{"formula": "P substituting for Co at the coincidence interface of Si-terminated CoSi2(111) with Ru(0001)", "case": "interfacial solute density of one atom per 0.86 nm², 7:13 surface cells in coincidence at 5.2°, ruthenium layer strained by 2% and 2%", "xc": "r2SCAN", "remark": "not checked against measurements; an idealized interface, with no sites tried inside the Ru; the conductor would break within itself first", "free-surface segregation energy from a substitutional site in bulk CoSi2 (negative if bound) (solute on the Ru fracture surface) [eV]": -1.87}